Task: estimate the HSE06 result for a V_O-Hf_Y pair in cubic Y₂O₃ (charge 0, spin 1/2, on the Y site with 6 O at a mean 2.28 Å, about C1 symmetry, nucleus: Hf with 5 O at 2.06 to 2.23 Å, part of the defect, 4.1 Å from the atom with the most spin) (remark: hardly checked against measurements for such a metal; the isotropic part lacks core polarization).
Answer: ¹⁷⁷Hf A-tensor eigenvalue of smallest magnitude 49.1 MHz, ¹⁷⁷Hf principal hyperfine coupling constant (middle by magnitude) 51.8 MHz and ¹⁷⁷Hf HFC principal value A_ii (greatest in magnitude) 56.0 MHz

Q: What does HSE06 give for a Si_Hf-Sc_Hf pair in monoclinic HfO₂ (P2₁/c) (charge 0, spin 1/2, about C1 symmetry, nucleus: Hf with 7 O at 2.02 to 2.33 Å, 3.54 Å from the atom with the most spin) (remark: a lower, rearranged state exists; the isotropic part lacks core polarization)?
A: The ¹⁷⁷Hf A-tensor eigenvalue of smallest magnitude is -7.94 MHz, the ¹⁷⁷Hf principal hyperfine coupling constant (middle by magnitude) is -9.76 MHz and the ¹⁷⁷Hf HFC principal value A_ii (greatest in magnitude) is -10.3 MHz.

Q: What does HSE06 give for Al on Hf's site next to Ta on Hf's site in HfZrO4 (Pc) (polar orthorhombic phase, Hf and Zr in alternate (001) planes, charge +1, spin 1/2, about C1 symmetry, nucleus: Hf with 7 O at 2.05 to 2.27 Å, 3.72 Å from the atom with the most spin) (remark: the isotropic part lacks core polarization)?
A: The ¹⁷⁷Hf A-tensor eigenvalue of smallest magnitude is -4.79 MHz, the ¹⁷⁷Hf principal hyperfine coupling constant (middle by magnitude) is -5.29 MHz and the ¹⁷⁷Hf HFC principal value A_ii (greatest in magnitude) is -5.36 MHz.